DFT results

According to r²SCAN+U, BaMoF6 (P-1) has an average vibrational frequency of the barium atoms of 90 cm-1, an average vibrational frequency of the molybdenum atoms of 257 cm-1 and an average vibrational frequency of the fluorine atoms of 286 cm-1.
According to r2SCAN, Ba3Lu4O9 (R3) has an average vibrational frequency of the barium atoms of 96 cm-1, an average vibrational frequency of the lutetium atoms of 145 cm-1 and an average vibrational frequency of the oxygen atoms of 360 cm-1.
According to r2SCAN, calcium-ferrite-type CaGa2O4 (Pnma) has an average vibrational frequency of the calcium atoms of 254 cm-1, an average vibrational frequency of the gallium atoms of 231 cm-1 and an average vibrational frequency of the oxygen atoms of 452 cm-1.
According to r2SCAN, V2O2(CN2) (P-3m1) has an average vibrational frequency of the vanadium atoms of 289 cm-1, an average vibrational frequency of the carbon atoms of 857 cm-1, an average vibrational frequency of the oxygen atoms of 520 cm-1 and an average vibrational frequency of the nitrogen atoms of 572 cm-1.
At the r²SCAN+rVV10 level, Hg2SnSiAs4 (I-4) shows a phonon band center of 158 cm-1, an equivalent Debye temperature for the first phonon frequency moment of 303 K, a largest phonon DOS gap of 120 cm-1, a ZPE of 29.4 meV/atom and a specific isochoric heat capacity c_v at T = 298 K of 0.220 kJ/(kg K).
At the r²SCAN+U level, sarcopside-type Co3(PO4)2 (P2_1/c) shows an average vibrational frequency of the cobalt atoms of 199 cm-1, an average vibrational frequency of the phosphorus atoms of 633 cm-1 and an average vibrational frequency of the oxygen atoms of 514 cm-1.
At the r²SCAN+rVV10 level, C12H2AgCl2N4 (P2/c) shows an average vibrational frequency of the silver atoms of 68 cm-1, an average vibrational frequency of the carbon atoms of 837 cm-1, an average vibrational frequency of the nitrogen atoms of 532 cm-1, an average vibrational frequency of the hydrogen atoms of 1664 cm-1 and an average vibrational frequency of the chlorine atoms of 224 cm-1.
At the r2SCAN level, MgInF5 (C2/c) shows an average vibrational frequency of the magnesium atoms of 357 cm-1, an average vibrational frequency of the indium atoms of 179 cm-1 and an average vibrational frequency of the fluorine atoms of 294 cm-1.
At the r²SCAN+rVV10 level, CuSeO3 (P21/c) shows an average vibrational frequency of the copper atoms of 203 cm-1, an average vibrational frequency of the selenium atoms of 257 cm-1 and an average vibrational frequency of the oxygen atoms of 439 cm-1.
According to r2SCAN, Li2PbO3 (C2/c) has an average vibrational frequency of the lithium atoms of 288 cm-1, an average vibrational frequency of the lead atoms of 139 cm-1 and an average vibrational frequency of the oxygen atoms of 353 cm-1.
According to r²SCAN+rVV10, ErSeI (Pmmn) has an average vibrational frequency of the erbium atoms of 102 cm-1, an average vibrational frequency of the selenium atoms of 145 cm-1 and an average vibrational frequency of the iodine atoms of 79 cm-1.
At the r2SCAN level, AuAlS2 (R-3m) shows an average vibrational frequency of the gold atoms of 74 cm-1, an average vibrational frequency of the aluminum atoms of 292 cm-1 and an average vibrational frequency of the sulfur atoms of 301 cm-1.
At the r2SCAN level, VCo3 (Pm-3m) shows an average vibrational frequency of the vanadium atoms of 204 cm-1 and an average vibrational frequency of the cobalt atoms of 205 cm-1.
At the r²SCAN+rVV10 level, ErHCl (R-3m) shows an average vibrational frequency of the erbium atoms of 118 cm-1, an average vibrational frequency of the hydrogen atoms of 1126 cm-1 and an average vibrational frequency of the chlorine atoms of 197 cm-1.
At the r2SCAN level, ullmannite-type NiSbSe shows an average vibrational frequency of the nickel atoms of 181 cm-1, an average vibrational frequency of the antimony atoms of 127 cm-1 and an average vibrational frequency of the selenium atoms of 152 cm-1.
According to r2SCAN, Sr3Al3Ge2SbO14 (P321) has an average vibrational frequency of the strontium atoms of 134 cm-1, an average vibrational frequency of the aluminum atoms of 459 cm-1, an average vibrational frequency of the germanium atoms of 304 cm-1, an average vibrational frequency of the antimony atoms of 245 cm-1 and an average vibrational frequency of the oxygen atoms of 469 cm-1.
At the r²SCAN+U level, BiCoSeO6 (P-31c) shows an average vibrational frequency of the bismuth atoms of 92 cm-1, an average vibrational frequency of the cobalt atoms of 351 cm-1, an average vibrational frequency of the selenium atoms of 321 cm-1 and an average vibrational frequency of the oxygen atoms of 473 cm-1.
According to r2SCAN, CaBiO(PO4) (P-1) has an average vibrational frequency of the calcium atoms of 205 cm-1, an average vibrational frequency of the bismuth atoms of 112 cm-1, an average vibrational frequency of the phosphorus atoms of 635 cm-1 and an average vibrational frequency of the oxygen atoms of 467 cm-1.
At the r2SCAN level, LaInPO (R-3m) shows an average vibrational frequency of the lanthanum atoms of 132 cm-1, an average vibrational frequency of the indium atoms of 116 cm-1, an average vibrational frequency of the phosphorus atoms of 261 cm-1 and an average vibrational frequency of the oxygen atoms of 336 cm-1.
According to r²SCAN+rVV10, BaGaAlS4 (P4/nbm) has an average vibrational frequency of the barium atoms of 83 cm-1, an average vibrational frequency of the gallium atoms of 183 cm-1, an average vibrational frequency of the aluminum atoms of 341 cm-1 and an average vibrational frequency of the sulfur atoms of 246 cm-1.
At the r2SCAN level, anhydrite II (CaSO4) shows an average vibrational frequency of the calcium atoms of 207 cm-1, an average vibrational frequency of the sulfur atoms of 693 cm-1 and an average vibrational frequency of the oxygen atoms of 509 cm-1.
According to r²SCAN+rVV10, 6R-TaSe2 (R3m) has an average vibrational frequency of the tantalum atoms of 123 cm-1.
According to r2SCAN, SmRuAsO (P4/nmm) has an average vibrational frequency of the samarium atoms of 128 cm-1, an average vibrational frequency of the ruthenium atoms of 183 cm-1, an average vibrational frequency of the arsenic atoms of 204 cm-1 and an average vibrational frequency of the oxygen atoms of 406 cm-1.
At the r2SCAN level, SrSb2O6 (P63/mcm) shows an average vibrational frequency of the strontium atoms of 130 cm-1, an average vibrational frequency of the antimony atoms of 241 cm-1 and an average vibrational frequency of the oxygen atoms of 465 cm-1.
At the r2SCAN level, Ca2NbN3 (Cmc2_1) shows an average vibrational frequency of the calcium atoms of 228 cm-1, an average vibrational frequency of the niobium atoms of 259 cm-1 and an average vibrational frequency of the nitrogen atoms of 480 cm-1.
At the r²SCAN+rVV10 level, BaIn2Se4 (I422) shows an average vibrational frequency of the barium atoms of 77 cm-1, an average vibrational frequency of the indium atoms of 126 cm-1 and an average vibrational frequency of the selenium atoms of 132 cm-1.
At the r2SCAN level, Ta3Ge (I-4) shows an average vibrational frequency of the tantalum atoms of 128 cm-1 and an average vibrational frequency of the germanium atoms of 224 cm-1.
At the r²SCAN+U level, TiTa3O6 (R-3) shows an average vibrational frequency of the titanium atoms of 306 cm-1, an average vibrational frequency of the tantalum atoms of 183 cm-1 and an average vibrational frequency of the oxygen atoms of 449 cm-1.
At the r2SCAN level, Al2S3 (Cc) shows an average vibrational frequency of the aluminum atoms of 328 cm-1 and an average vibrational frequency of the sulfur atoms of 259 cm-1.
At the r²SCAN+U level, AgZnFeF6 (P-31c) shows an average vibrational frequency of the silver atoms of 82 cm-1, an average vibrational frequency of the zinc atoms of 183 cm-1, an average vibrational frequency of the iron atoms of 272 cm-1 and an average vibrational frequency of the fluorine atoms of 283 cm-1.
At the r2SCAN level, Sm3(BO3)S3 (P-1) shows an average vibrational frequency of the samarium atoms of 120 cm-1, an average vibrational frequency of the boron atoms of 894 cm-1, an average vibrational frequency of the oxygen atoms of 480 cm-1 and an average vibrational frequency of the sulfur atoms of 236 cm-1.
At the r²SCAN+U level, CuMn(PO4)2 (P21/m) shows a phonon band center of 484 cm-1, an equivalent Debye temperature for the first phonon frequency moment of 928 K, a largest phonon DOS gap of 214 cm-1, a ZPE of 89.9 meV/atom and a specific isochoric heat capacity c_v at T = 298 K of 0.634 kJ/(kg K).